Calculated properties

[transition-state theory on PBEsol] one ruthenium adatom on a 1×1 commensurate nickel overlayer two atomic layers thick on Cu(111) (remark: not checked against measurements; the added element's arrangement is assumed): hop frequency per pathway in the easiest direction at 25 °C = 2.9e+10 s⁻¹, hop frequency per pathway in the easiest direction at 100 °C = 7.2e+10 s⁻¹